{"formula": "amorphous InGaZnO4", "case": "In atom (neighbours O at 2.12, 2.17, 2.21, 2.32 and 2.35 Å; H at 1.87 Å; nearest metal Zn at 3.04 Å; 1.87 Å from the defect) at an O vacancy holding one H (charge 0; as H on metal; the missing O was bonded to 1 In, 1 Ga and 1 Zn; nearest metals In at 1.9 Å, Zn at 2.0 Å, Ga at 2.3 Å, In at 2.8 Å and In at 3.5 Å)", "xc": "LAK on r²SCAN geometries", "remark": "not checked against measurements; a learned potential made the glass; it may ionize in a larger cell; the isotropic part lacks core polarization; this form is never the stable one in HSE06", "Fermi contact term for ¹¹⁵In [MHz]": 623, "A_min(¹¹⁵In) (hyperfine principal value of smallest magnitude) [MHz]": 597, "principal hyperfine parameter A_ii of ¹¹⁵In (second largest in magnitude) [MHz]": 598, "principal ¹¹⁵In hyperfine coupling constant of greatest magnitude [MHz]": 673}
{"formula": "amorphous In-Ga-Zn-O (In:Ga:Zn = 2:1:1)", "case": "In atom (neighbours O at 2.10, 2.18, 2.18, 2.20, 2.29 and 2.39 Å; nearest metal In at 3.20 Å; 5.14 Å from the defect) at an O vacancy (charge +1; the missing O was bonded to 3 In and 1 Zn; nearest metals In at 1.9 Å, Zn at 2.2 Å, In at 2.3 Å, In at 2.4 Å and Ga at 3.3 Å)", "xc": "HSE06 on r²SCAN geometries", "remark": "not checked against measurements; a learned potential made the glass; this method's Ga and In couplings were 30 to 70% too small in two measured radicals; the isotropic part lacks core polarization; this form is never the stable one in HSE06", "Fermi contact term for ¹¹⁵In [MHz]": 51.0, "A_min(¹¹⁵In) (hyperfine principal value of smallest magnitude) [MHz]": 50.3, "principal hyperfine parameter A_ii of ¹¹⁵In (second largest in magnitude) [MHz]": 50.4, "principal ¹¹⁵In hyperfine coupling constant of greatest magnitude [MHz]": 52.2}